DFT results

## splitting of the Si–O linkage of Si(NH2)3-OSiH3 (a molecular model of silicon oxynitride) by the HF2⁻ anion in aqueous media, with 3 extra explicit water molecules and 1 M etchant, via an associative route
ωB97M-V/SMD//B3LYP-D4 results
remark: this method missed its lab check; the change with temperature is unreliable; probably overstates the barrier, as another protonated group would leave first
Gibbs free energy barrier at 80 °C (largest rise from the reactants or any preceding minimum): 84.5 kJ/mol
log10(k_Eyring/s⁻¹) per bond at 80 °C with 1 mol/L etchant: 0.4

## gas-phase ion-pair formation e⁻ + YH(NHMe)2 → YH(NHMe)⁻ + NHMe⁺ (rearranged) + e⁻
r2SCAN-D4//ωB97X-D3(BJ) results
remark: not checked against measurements
thermodynamic threshold (T = 0 K): 9.29 eV

## B2 MgRh
r2SCAN + spin-orbit coupling results
remark: not checked against measurements
λ: 0.187
electron–phonon transport coupling parameter: 0.199
ω_log: 14.8 meV

## amorphous In-Ga-Zn oxide (In:Ga:Zn = 1:1:4), Zn atom (bonded to 5 O at 1.95 to 2.38 Å), defect-free, quenched sample 3
r2SCAN with semicore states results
remark: such values missed their lab check; a learned potential made the glass
C_Q(⁶⁷Zn): 24.4 MHz

## gas-phase reaction AlEt2Cl + H2O → AlEt2(OH) + HCl
CCSD(T)//ωB97M-V results
remark: not checked against measurements; the saddle lies below the separated products; the reactants first form a complex; the barrier from the reactants' complex may be much higher
HTS − ΣH(separated reactants) at 298 K, one step: 0.7 kJ/mol

## amorphous HfO2 surface at a coverage of 6.7 OH per nm², F atom (bonded to W, and to Hf of the surface) of intact adsorbed WF6, coverage = 0.84/nm2
PBEsol ΔSCF on r2SCAN+rVV10 geometries results
remark: its lab check passed, but had no case like this; one small patch, and a learned potential made the glass; partly dissociated, with a bond stretched by over 18%; a bond of the surface opens
F 1s binding energy (referenced to the vacuum level of the adsorbate-free surface, calibrated to one measured line): 689.31 eV

## otherwise H-terminated Si(001)-(2×1) with rebonded SB steps, reaction Si2H6(g) → Si2H5* + H* (dissociative adsorption) at the two atoms of the upper terrace's last dimer (bare Si and bare Si), surface supercell of 4.73 nm²
HSE06-D3(BJ)//r2SCAN+rVV10 with a ωB97M-V cluster correction results
remark: r2SCAN+rVV10 missed its lab check on barriers; a bare dimer is flat rather than buckled in some state
relative energy of the transition state (zero = separated reactants): -0.27 eV
reverse activation energy: 2.25 eV

## tetragonal (P42/nmc) HfO2 with uncompensated vacancies on 1.56% of the O sites, clamped to the polar phase's (111) plane at 0% biaxial strain, in its own lowest orientation, Hf32O63 cell
r2SCAN+rVV10 results
remark: this method missed its lab check
energy relative to the polar orthorhombic Pca2_1 film: 78.2 meV per formula unit